Computed values

1. Er8Os5Cu3 in Pmm2: r²SCAN bulk modulus B0 86 GPa
2. tetragonal Ta2MoHg intermetallic in #129: GGA-PBEsol bulk modulus B0 160 GPa
3. Tl2HfO3 in Pnma: r²SCAN bulk modulus B0 15 GPa
4. TiSeS in Imma: r²SCAN bulk modulus B0 50 GPa
5. trigonal Ca2YAu2O4Cl in #164: r²SCAN bulk modulus B0 84 GPa
6. orthorhombic magnesium titanium nitride MgTi2N3 in #71: r²SCAN bulk modulus B0 250 GPa
7. tetragonal calcium lanthanum ruthenium silicide CaLaRu4Si4 in #123: r²SCAN bulk modulus B0 125 GPa
8. monoclinic PbTiGeO6 in #14: r²SCAN+rVV10 bulk modulus B0 196 GPa